formula	space group	system	functional	remark	formation enthalpy [eV]
Cd₃HgSe₂Te₂	Pm, #6	neutral selenium monovacancy (VSe) (next to 3 Cd and 1 Hg), 32-atom cell, chemical potentials of the pure elements	PBEsol	-	2.05
Al₄HfZr₂C₆	R3m, #160	neutral carbon monovacancy (VC) (site 1 of 6), 52-atom cell, chemical potentials of the pure elements	PBEsol	doubtful	0.08
Au₄InP₁₀	R3m, #160	neutral phosphorus monovacancy (VP) (site 3 of 4), 30-atom cell, chemical potentials of the pure elements	PET-OMat-S (machine-learned potential)	-	1.23
In₇P₂As₄Sb	P1, #1	neutral arsenic monovacancy (VAs) (site 3 of 4), 42-atom cell, chemical potentials of the pure elements	HSE06	doubtful: it includes the strain energy of another functional's geometry	3.28
ZnP₂O₄H₄	Pmma, #51	neutral phosphorus self-interstitial (Pᵢ), 44-atom cell, chemical potentials of the pure elements	HSE06+D3(BJ)	doubtful: it includes the strain energy of another functional's geometry	1.59
BaAlGeF	P4/nmm, #129	neutral barium self-interstitial (Baᵢ), 32-atom cell, chemical potentials of the pure elements	PBEsol+D3(BJ)	doubtful: it includes the strain energy of another functional's geometry	1.77
LiSb₃O₈	P2₁/c, #14	neutral lithium monovacancy (VLi), 48-atom cell, chemical potentials of the pure elements	HSE06	doubtful: it includes the strain energy of another functional's geometry	7.21
Hf₂Zn₃In	Fmmm, #69	neutral hafnium monovacancy (VHf) (next to 2 Hf, 2 In and 10 Zn), 36-atom cell, chemical potentials of the pure elements	r2SCAN+SOC	doubtful: it includes the strain energy of another functional's geometry	2.27